{"compound": "FeTaSi", "space_group": "Pnma, No. 62", "system": "ISPIN = 1", "method": "r2SCAN", "D_calc [g/cm^3]": 11.14, "energy of cohesion [eV per atom]": 6.24, "total density of states (TDOS) at E_F [per eV per atom]": 0.71}
{"compound": "TiO2 (titanium(IV) oxide)", "space_group": "Pmmn, No. 59", "method": "PBE", "heat of formation [eV per atom]": -3.00, "experiment": "TiO2 (phase not stated): formation enthalpy -939.7 kJ/mol (298.15 K)"}